{"formula": "Mg₂Sn₂AsP₃", "sg": "C2", "case": "(111̄) surface plane, against: TiO2", "xc": "band alignment (HSE06, as a correction to r2SCAN+rVV10)", "remark": "about 0.7 eV less on a face of like energy", "hole barrier Φh from rutile TiO₂ at the HSE06 level [eV]": -2.58, "HSE06 minimum band offset relative to rutile TiO₂ [eV]": -2.58}
{"formula": "beta-Nb2N", "sg": "P-31m", "case": "(10-11) surface", "xc": "RPA, on RPBE's structures", "CO adsorption energy (RPA) [eV]": -3.12}
{"formula": "Ca2Ag2Hg", "sg": "C2/m", "xc": "GGA-PBEsol", "crystal density [g/cm³]": 6.97, "energy above the convex hull of competing phases [meV atom⁻¹]": 12, "Fermi-level density of states [per eV per atom]": 0.47}
{"formula": "NaInTe₂", "sg": "I4/mcm", "xc": "HSE06", "theoretical bandgap [eV]": 1.41}
{"formula": "MgIr₄B₄", "sg": "P4₂/n", "xc": "r²SCAN", "volume per atom [Å³ per atom]": 12.6}
{"formula": "HoRh₂Ge₂", "sg": "I4/mmm", "xc": "r²SCAN", "compression modulus [GPa]": 149}
{"formula": "chromium(III) tantalate", "sg": "Cmmm", "xc": "r2SCAN+U", "total magnetic moment per atom [μB per atom]": 0.00}
{"formula": "CuCd3Zn12Se16", "sg": "I-43m", "xc": "r²SCAN", "formation enthalpy [eV/atom]": -0.77}